Calculated properties

Calculations on calcium-doped tetragonal ZrO$_{2}$ (space group P42/nmc) with Ca on 3.12% of its cation sites and compensating vacancies on 1.56% of its O sites (epitaxially strained to the (111) plane of the polar phase at +3% biaxial strain, in its own lowest-energy orientation, single Zr$_{31}$CaO$_{63}$ SQS) with r²SCAN+rVV10 (remark: not checked against measurements; the tetragonal cell is distorted, and is tetragonal only on average) yield a ⟨ε$_{∞}$⟩ of 4.95.

Calculations on t-phase Hf$_{0.5}$Zr$_{0.5}$O$_{2}$ (space group P42/nmc) with 6.25 cation% Ge (epitaxially strained to the (001) plane of the polar phase at 0% biaxial strain, in its own lowest-energy orientation, single Hf$_{15}$Zr$_{15}$Ge$_{2}$O$_{64}$ SQS) with PBEsol (remark: not checked against measurements; the tetragonal cell is distorted, and is tetragonal only on average) yield a ⟨ε$_{∞}$⟩ of 5.24.